Computed values

monoclinic MgCdTe$_{2}$ (magnesium cadmium telluride) (space group Cm, no. 8) by PET-OMAD-S (machine-learned potential) => bulk modulus B 37 GPa
TiSiC2 (space group P-4m2) by PET-MAD-S 1.6 (machine-learned potential) => bulk modulus B 190 GPa